DFT results

Mg-Ta co-doped wurtzite AlN with 25% Mg and 12.5% Ta on the cation sites, (0001) film at 0% biaxial strain, one quasi-random Al30Mg12Ta6N48 cell, lowest unconstrained path found for polarization reversal in 48 formula units; r2SCAN+rVV10; V‡ per cation site 22.93 Å^3; c/a ratio at the saddle point 1.590; computed E_gap (at the transition state) 2.01 eV
O-deficient antipolar orthorhombic (Pbca) Hf0.25Zr0.75O2 with 1.56% of the O sites vacant, uncompensated, stress-free, one quasi-random Zr24Hf8O63 cell; r2SCAN+rVV10; cell volume per cation 33.39 Å^3
ZrO2 + 6.25 at.% Ge (cation basis), orthorhombic Pbca, antipolar, clamped to the polar phase's (001) plane at +3% biaxial strain, in its own lowest orientation, one quasi-random Zr30Ge2O64 cell; r2SCAN+rVV10; cell volume per cation 34.65 Å^3; in-plane film stress, averaged over the two in-plane directions (tensile > 0) 10.8 GPa
Zn-Hf co-doped wurtzite AlN with 8.33% Zn and 8.33% Hf on the cation sites, stress-free, one quasi-random Al40Zn4Hf4N48 cell, uniform polarization reversal through the layered hexagonal structure; r2SCAN+rVV10; V‡ per cation site 20.49 Å^3; c/a ratio at the saddle point 1.276; computed E_gap (at the transition state) 2.79 eV